First-principles data

* (101)-oriented α-cristobalite SiO₂ with a single-silanol surface concentration of 4.9 × 10¹⁴ cm⁻², C atom (in C6H18N3O3Sn; bonded to 2 H, N and O) of the adsorbed product of the step O-Sn(NMe2)3* + O3 → O-Sn(NMe2)2(NMeCH2-OOOH)* (earlier: Sn(NMe2)4 binds at O-H and loses NMe2 as HNMe2), adsorbed at a surface density of 0.61 × 10¹⁴ per cm²: r2SCAN on r2SCAN+rVV10 geometries (remark: the product may have lower forms) Bader charge of C (ground state) 0.86 e, Bader charge of C (with the core hole, counting its charge) -0.25 e, adsorbate's gain of Bader electrons with the core hole (which overstates the charge transfer) 0.09
* TaC (space group Fm-3m), slip by 1/2[1-10] on (111): LDA on r2SCAN geometries (remark: not checked against measurements) unstable stacking fault energy (relaxed only along the normal) 2926 mJ/m²